Computed values

HSE predicts that C₁₃H₁₁N₃O₇ in P2₁ has a calculated bandgap energy of 2.74 eV.